Calculated properties

Zn2SiGeN4 (space group Pc)
functional: r2SCAN
remark: doubtful: it includes the strain energy of another functional's geometry
energy of mixing from ZnGeN2 and ZnSiN2 in the Pna21 structure: 2.957 meV/atom